We ran DD-r²SCANH on Ba2MgB2O6 (space group C2/m) (on the lattice of Sr2MgB2O6) and found that its calculated minimum direct energy gap is 8.801 eV.